Simulation summary

orthorhombic TaTiZr4N6 in Amm2, no. 38, -1% (100) biaxial strain; PBEsol+DMFT; largest lasting moment of a d shell in the paramagnet: 0.080 μB; largest instantaneous moment of a d shell: 1.412 μB; mass enhancement of the quasiparticles: 1.033
rhombohedral ordered Hg0.5Zn0.5S0.75Te0.25 in R3m, no. 160, -0.5% (11-20) biaxial strain; PET-MAD-S 1.6 (machine-learned potential); volume: 24.6 Å³ per atom
VMoSiC3 in P3m1; mBEEF; formation energy: 0.21 eV per atom
cubic NiPtBa2Se6 in Fm-3m, no. 225; PBEsol+SOC; density of states within about 0.2 eV of the Fermi level: 0.879 states/eV per atom
PdIr2Si2 in P-3m1; TM; volume: 14.2 Å³ per atom
rhombohedral BiScS3 in R3c, no. 161, +2% (0001) biaxial strain; PET-OMAD-S (machine-learned potential); energy relative to the unstrained cell: 5.358 meV/atom; mean in-plane stress, positive in tension: 1.825 GPa
rhombohedral ordered Hg0.125Cd0.375Zn0.5Te in R3m, no. 160; DFT (r2SCAN); electron effective mass: 0.08 electron masses
tetragonal Ag3PO4 in I-42m, no. 121; hybrid DFT (HSE06); computed smallest direct gap: 2.375 eV